* WC-type vanadium mononitride, (11$\bar{2}$0) surface, 4.1 Å slab: GGA-PBE mean NN distance 1.954 Å, slab thickness d between the centres of the outermost atoms 2.588 Å, shortest interatomic distance 1.907 Å